First-principles data

[PBEsol on rescaled r2SCAN geometries] NiSi (Pnma, no. 62), freestanding NW (wire axis ∥ [010], D = 0.43 nm), longitudinal transport at 300 K, one 4-atom Ni2Si2 unit per period (remark: not checked against measurements): ballistic quantum conductance at ΔE_F = -0.2 eV = 1.80 G₀, ballistic quantum conductance at ΔE_F = -0.1 eV = 0.316 G₀, ballistic quantum conductance at ΔE_F = +0.1 eV = 0.347 G₀, ballistic quantum conductance at ΔE_F = +0.2 eV = 2.04 G₀
[r2SCAN meta-GGA] NiAl (Pm-3m, no. 221), freestanding NW (wire axis ∥ [111], D = 0.42 nm), longitudinal transport at 300 K, one 6-atom Al3Ni3 unit per period (remark: not checked against measurements): ballistic quantum conductance at ΔE_F = -0.2 eV = 2.15 G₀, ballistic quantum conductance at ΔE_F = -0.1 eV = 2.90 G₀, ballistic quantum conductance at ΔE_F = +0.1 eV = 3.42 G₀, ballistic quantum conductance at ΔE_F = +0.2 eV = 3.97 G₀
[RPBE on rescaled PBEsol geometries] Co (P6_3/mmc, no. 194), freestanding NW (wire axis ∥ [2-1-10], D = 0.87 nm), longitudinal transport at 300 K, 14 atoms per period (remark: not checked against measurements): ballistic quantum conductance at ΔE_F = -0.2 eV = 10.8 G₀, ballistic quantum conductance at ΔE_F = -0.1 eV = 10.5 G₀, ballistic quantum conductance at ΔE_F = +0.1 eV = 10.6 G₀, ballistic quantum conductance at ΔE_F = +0.2 eV = 10.7 G₀
[r2SCAN meta-GGA] RhAl (Pm-3m, no. 221), freestanding NW (wire axis ∥ [110], D = 1.2 nm), longitudinal transport at 300 K, one 36-atom Al18Rh18 unit per period (remark: not checked against measurements; a slightly lower magnetic state may exist): ballistic quantum conductance at ΔE_F = -0.2 eV = 7.00 G₀, ballistic quantum conductance at ΔE_F = -0.1 eV = 9.75 G₀, ballistic quantum conductance at ΔE_F = +0.1 eV = 9.33 G₀, ballistic quantum conductance at ΔE_F = +0.2 eV = 6.66 G₀
[RPBE on rescaled r2SCAN geometries] Ag (Fm-3m, no. 225), freestanding NW (wire axis ∥ [110], D = 0.78 nm), longitudinal transport at 300 K, 8 atoms per period (remark: not checked against measurements): conductance in the ballistic limit = 5.90 G₀, ballistic conductance normalised to cross-sectional area = 0.913 ×10¹⁵ S/m², per-area ballistic conductance ratio (G/A)/(G/A)_bulk = 1.05, electrical conductivity normalized to the bulk value for the same constant relaxation time = 0.975
[RPBE on rescaled r2SCAN geometries] MoSi2 (I4/mmm, no. 139), freestanding NW (wire axis ∥ [100], D = 0.56 nm), longitudinal transport at 300 K, one 6-atom Mo2Si4 unit per period (remark: not checked against measurements; partly reconstructed from the ideal cut): ballistic quantum conductance at ΔE_F = -0.2 eV = 3.27 G₀, ballistic quantum conductance at ΔE_F = -0.1 eV = 1.99 G₀, ballistic quantum conductance at ΔE_F = +0.1 eV = 2.37 G₀, ballistic quantum conductance at ΔE_F = +0.2 eV = 3.95 G₀
[PBEsol on rescaled r2SCAN geometries] CuAl2 (I4/mcm, no. 140), freestanding NW (wire axis ∥ [001], D = 0.96 nm), longitudinal transport at 300 K, one 24-atom Al16Cu8 unit per period (remark: not checked against measurements; partly reconstructed from the ideal cut; very sensitive to the Fermi level): ballistic quantum conductance at ΔE_F = -0.2 eV = 4.27 G₀, ballistic quantum conductance at ΔE_F = -0.1 eV = 5.68 G₀, ballistic quantum conductance at ΔE_F = +0.1 eV = 2.28 G₀, ballistic quantum conductance at ΔE_F = +0.2 eV = 3.06 G₀
[PBEsol on rescaled r2SCAN geometries] PtAl (P2_13, no. 198), freestanding NW (wire axis ∥ [110], D = 0.46 nm), longitudinal transport at 300 K, one 8-atom Al4Pt4 unit per period (remark: not checked against measurements; partly reconstructed from the ideal cut): ballistic quantum conductance at ΔE_F = -0.2 eV = 2.63 G₀, ballistic quantum conductance at ΔE_F = -0.1 eV = 0.413 G₀, ballistic quantum conductance at ΔE_F = +0.1 eV = 0.468 G₀, ballistic quantum conductance at ΔE_F = +0.2 eV = 1.87 G₀
[r2SCAN meta-GGA] NbSi2 (P6_222, no. 180), freestanding NW (wire axis ∥ [2-1-10], D = 0.48 nm), longitudinal transport at 300 K, one 6-atom Nb2Si4 unit per period (remark: not checked against measurements; partly reconstructed from the ideal cut; gapped, so only thermal carriers conduct and the value is very unsure): conductance in the ballistic limit = 0.0384 G₀, ballistic conductance normalised to cross-sectional area = 0.0163 ×10¹⁵ S/m², per-area ballistic conductance ratio (G/A)/(G/A)_bulk = 0.0455, electrical conductivity normalized to the bulk value for the same constant relaxation time = 0.0332
[r2SCAN meta-GGA] Al (Fm-3m, no. 225), freestanding NW (wire axis ∥ [100], D = 1.03 nm), longitudinal transport at 300 K, 21 atoms per period (remark: not checked against measurements): ballistic quantum conductance at ΔE_F = -0.2 eV = 17.2 G₀, ballistic quantum conductance at ΔE_F = -0.1 eV = 16.0 G₀, ballistic quantum conductance at ΔE_F = +0.1 eV = 13.4 G₀, ballistic quantum conductance at ΔE_F = +0.2 eV = 12.7 G₀
[r2SCAN meta-GGA] RuAl (Pm-3m, no. 221), freestanding NW (wire axis ∥ [111], D = 0.44 nm), longitudinal transport at 300 K, one 6-atom Al3Ru3 unit per period (remark: not checked against measurements; magnetic here, unlike the bulk, perhaps spuriously): conductance in the ballistic limit = 1.89 G₀, ballistic conductance normalised to cross-sectional area = 0.952 ×10¹⁵ S/m², per-area ballistic conductance ratio (G/A)/(G/A)_bulk = 0.686, electrical conductivity normalized to the bulk value for the same constant relaxation time = 0.495, percentage of ballistic conductance carried by majority-spin electrons = 35 %
[RPBE on rescaled r2SCAN geometries] Ir (Fm-3m), free-standing 1.68 nm diameter [100] nanowire, 60 atoms per repeat, 300 K, current along the wire (remark: not checked against measurements; the k-mesh may miscount a channel): ballistic quantum conductance at ΔE_F = -0.2 eV = 25.2 G₀, ballistic quantum conductance at ΔE_F = -0.1 eV = 31.8 G₀, ballistic quantum conductance at ΔE_F = +0.1 eV = 28.0 G₀, ballistic quantum conductance at ΔE_F = +0.2 eV = 31.4 G₀
[RPBE on rescaled r2SCAN geometries] IrAl (Pm-3m), free-standing 1.17 nm diameter [100] nanowire, 24 atoms per repeat, as Al12Ir12, 300 K, current along the wire (remark: not checked against measurements): conductance in the ballistic limit = 11.7 G₀, ballistic conductance normalised to cross-sectional area = 0.822 ×10¹⁵ S/m², per-area ballistic conductance ratio (G/A)/(G/A)_bulk = 2.38, electrical conductivity normalized to the bulk value for the same constant relaxation time = 2.38
[PBEsol + non-self-consistent spin-orbit coupling on rescaled r2SCAN geometries] WC (P-6m2, no. 187), freestanding NW (wire axis ∥ [10-10], D = 0.46 nm), longitudinal transport at 300 K, one 8-atom W4C4 unit per period (remark: not checked against measurements; partly reconstructed from the ideal cut): ballistic quantum conductance at ΔE_F = -0.2 eV = 0.738 G₀, ballistic quantum conductance at ΔE_F = -0.1 eV = 0.0244 G₀, ballistic quantum conductance at ΔE_F = +0.1 eV = 0.0331 G₀, ballistic quantum conductance at ΔE_F = +0.2 eV = 0.620 G₀
[PBEsol on rescaled r2SCAN geometries] Mo (Im-3m, no. 229), freestanding NW (wire axis ∥ [111], D = 0.6 nm), longitudinal transport at 300 K, 5 atoms per period (remark: not checked against measurements): conductance in the ballistic limit = 5.99 G₀, ballistic conductance normalised to cross-sectional area = 1.64 ×10¹⁵ S/m², per-area ballistic conductance ratio (G/A)/(G/A)_bulk = 1.27, electrical conductivity normalized to the bulk value for the same constant relaxation time = 0.904
[RPBE on rescaled r2SCAN geometries] Cu (Fm-3m), free-standing 1.02 nm diameter [110] nanowire, 18 atoms per repeat, 300 K, current along the wire (remark: not checked against measurements): conductance in the ballistic limit = 12.3 G₀, ballistic conductance normalised to cross-sectional area = 1.11 ×10¹⁵ S/m², per-area ballistic conductance ratio (G/A)/(G/A)_bulk = 0.991, electrical conductivity normalized to the bulk value for the same constant relaxation time = 0.883
[r2SCAN meta-GGA] Ta (Im-3m, no. 229), freestanding NW (wire axis ∥ [111], D = 1.24 nm), longitudinal transport at 300 K, 19 atoms per period (remark: not checked against measurements; magnetic here, unlike the bulk, perhaps spuriously; functionals differ widely on its moments): conductance in the ballistic limit = 11.6 G₀, ballistic conductance normalised to cross-sectional area = 0.745 ×10¹⁵ S/m², per-area ballistic conductance ratio (G/A)/(G/A)_bulk = 0.437, electrical conductivity normalized to the bulk value for the same constant relaxation time = 0.197, percentage of ballistic conductance carried by majority-spin electrons = 53 %
[PBEsol + non-self-consistent spin-orbit coupling on rescaled r2SCAN geometries] TaAs (I4_1md, no. 109), freestanding NW (wire axis ∥ [110], D = 0.8 nm), longitudinal transport at 300 K, one 14-atom Ta7As7 unit per period (remark: not checked against measurements; partly reconstructed from the ideal cut; very sensitive to the Fermi level): ballistic quantum conductance at ΔE_F = -0.2 eV = 1.53 G₀, ballistic quantum conductance at ΔE_F = -0.1 eV = 1.28 G₀, ballistic quantum conductance at ΔE_F = +0.1 eV = 2.14 G₀, ballistic quantum conductance at ΔE_F = +0.2 eV = 2.65 G₀
[DFT (PBEsol)] CoAl (Pm-3m, no. 221), freestanding NW (wire axis ∥ [100], D = 1.27 nm), longitudinal transport at 300 K, one 32-atom Al16Co16 unit per period (remark: not checked against measurements): conductance in the ballistic limit = 10.0 G₀, ballistic conductance normalised to cross-sectional area = 0.610 ×10¹⁵ S/m², per-area ballistic conductance ratio (G/A)/(G/A)_bulk = 1.25, electrical conductivity normalized to the bulk value for the same constant relaxation time = 0.848, percentage of ballistic conductance carried by majority-spin electrons = 54 %
[r2SCAN meta-GGA] MoP (P-6m2, no. 187), freestanding NW (wire axis ∥ [0001], D = 1.56 nm), longitudinal transport at 300 K, one 42-atom Mo21P21 unit per period (remark: not checked against measurements; magnetic here, unlike the bulk, perhaps spuriously; functionals differ widely on its moments; its moments gain little, and may vanish with more k-points; the k-mesh may miscount a channel): ballistic quantum conductance at ΔE_F = -0.2 eV = 14.2 G₀, ballistic quantum conductance at ΔE_F = -0.1 eV = 12.6 G₀, ballistic quantum conductance at ΔE_F = +0.1 eV = 10.7 G₀, ballistic quantum conductance at ΔE_F = +0.2 eV = 11.2 G₀
[RPBE on rescaled r2SCAN geometries] TaN (P-6m2), free-standing 0.75 nm diameter [2-1-10] nanowire, 12 atoms per repeat, as Ta6N6, 300 K, current along the wire (remark: not checked against measurements; functionals differ widely on its moments): ballistic quantum conductance at ΔE_F = -0.2 eV = 3.77 G₀, ballistic quantum conductance at ΔE_F = -0.1 eV = 3.80 G₀, ballistic quantum conductance at ΔE_F = +0.1 eV = 3.93 G₀, ballistic quantum conductance at ΔE_F = +0.2 eV = 4.02 G₀
[PBEsol + non-self-consistent spin-orbit coupling on rescaled r2SCAN geometries] Pd2Si (P-62m, no. 189), freestanding NW (wire axis ∥ [0001], D = 0.56 nm), longitudinal transport at 300 K, one 6-atom Pd4Si2 unit per period (remark: not checked against measurements; partly reconstructed from the ideal cut): conductance in the ballistic limit = 4.51 G₀, ballistic conductance normalised to cross-sectional area = 1.46 ×10¹⁵ S/m², per-area ballistic conductance ratio (G/A)/(G/A)_bulk = 3.08, electrical conductivity normalized to the bulk value for the same constant relaxation time = 4.28
[PBEsol on rescaled r2SCAN geometries] WSi2 (I4/mmm, no. 139), freestanding NW (wire axis ∥ [110], D = 0.58 nm), longitudinal transport at 300 K, one 9-atom W3Si6 unit per period (remark: not checked against measurements; partly reconstructed from the ideal cut): conductance in the ballistic limit = 3.89 G₀, ballistic conductance normalised to cross-sectional area = 1.14 ×10¹⁵ S/m², per-area ballistic conductance ratio (G/A)/(G/A)_bulk = 8.26, electrical conductivity normalized to the bulk value for the same constant relaxation time = 6.35, percentage of ballistic conductance carried by majority-spin electrons = 51 %
[PBEsol on rescaled r2SCAN geometries] Nb (Im-3m, no. 229), freestanding NW (wire axis ∥ [111], D = 0.57 nm), longitudinal transport at 300 K, 4 atoms per period (remark: not checked against measurements): ballistic quantum conductance at ΔE_F = -0.2 eV = 4.32 G₀, ballistic quantum conductance at ΔE_F = -0.1 eV = 4.77 G₀, ballistic quantum conductance at ΔE_F = +0.1 eV = 5.41 G₀, ballistic quantum conductance at ΔE_F = +0.2 eV = 5.77 G₀
[r2SCAN meta-GGA] Au (Fm-3m), free-standing 0.73 nm diameter [110] nanowire, 7 atoms per repeat, 300 K, current along the wire (remark: not checked against measurements): conductance in the ballistic limit = 5.03 G₀, ballistic conductance normalised to cross-sectional area = 0.925 ×10¹⁵ S/m², per-area ballistic conductance ratio (G/A)/(G/A)_bulk = 1.02, electrical conductivity normalized to the bulk value for the same constant relaxation time = 1.10
[PBEsol + non-self-consistent spin-orbit coupling] Pt (Fm-3m, no. 225), freestanding NW (wire axis ∥ [100], D = 0.63 nm), longitudinal transport at 300 K, 8 atoms per period (remark: not checked against measurements): conductance in the ballistic limit = 4.04 G₀, ballistic conductance normalised to cross-sectional area = 1.02 ×10¹⁵ S/m², per-area ballistic conductance ratio (G/A)/(G/A)_bulk = 0.580, electrical conductivity normalized to the bulk value for the same constant relaxation time = 0.235
[RPBE on rescaled r2SCAN geometries] Os (P63/mmc), free-standing 1.23 nm diameter [2-1-10] nanowire, 23 atoms per repeat, 300 K, current along the wire (remark: not checked against measurements; functionals differ widely on its moments; its moments gain little, and may vanish with more k-points): conductance in the ballistic limit = 21.0 G₀, ballistic conductance normalised to cross-sectional area = 1.36 ×10¹⁵ S/m², per-area ballistic conductance ratio (G/A)/(G/A)_bulk = 1.16, electrical conductivity normalized to the bulk value for the same constant relaxation time = 0.724
[RPBE on rescaled r2SCAN geometries] RhSi (P2_13, no. 198), freestanding NW (wire axis ∥ [100], D = 1.06 nm), longitudinal transport at 300 K, one 32-atom Rh16Si16 unit per period (remark: not checked against measurements): conductance in the ballistic limit = 2.91 G₀, ballistic conductance normalised to cross-sectional area = 0.251 ×10¹⁵ S/m², per-area ballistic conductance ratio (G/A)/(G/A)_bulk = 2.46, electrical conductivity normalized to the bulk value for the same constant relaxation time = 1.89
[RPBE on rescaled r2SCAN geometries] TiAl (P4/mmm, no. 123), freestanding NW (wire axis ∥ [100], D = 0.45 nm), indices of the four-atom cell, 4 atoms per repeat, as Al2Ti2, 300 K, current along the wire (remark: not checked against measurements): ballistic quantum conductance at ΔE_F = -0.2 eV = 2.01 G₀, ballistic quantum conductance at ΔE_F = -0.1 eV = 1.98 G₀, ballistic quantum conductance at ΔE_F = +0.1 eV = 1.82 G₀, ballistic quantum conductance at ΔE_F = +0.2 eV = 1.09 G₀
[RPBE on rescaled r2SCAN geometries] Al3Sc (Pm-3m, no. 221), freestanding NW (wire axis ∥ [111], D = 0.93 nm), longitudinal transport at 300 K, one 28-atom Al21Sc7 unit per period (remark: not checked against measurements; the k-mesh may miscount a channel; run without spin, though it may be magnetic): ballistic quantum conductance at ΔE_F = -0.2 eV = 3.71 G₀, ballistic quantum conductance at ΔE_F = -0.1 eV = 1.87 G₀, ballistic quantum conductance at ΔE_F = +0.1 eV = 1.62 G₀, ballistic quantum conductance at ΔE_F = +0.2 eV = 2.86 G₀
[RPBE on rescaled r2SCAN geometries] Rh (Fm-3m), free-standing 0.8 nm diameter [111] nanowire, 24 atoms per repeat, 300 K, current along the wire (remark: not checked against measurements): conductance in the ballistic limit = 4.70 G₀, ballistic conductance normalised to cross-sectional area = 0.709 ×10¹⁵ S/m², per-area ballistic conductance ratio (G/A)/(G/A)_bulk = 0.328, electrical conductivity normalized to the bulk value for the same constant relaxation time = 0.0982, percentage of ballistic conductance carried by majority-spin electrons = 63 %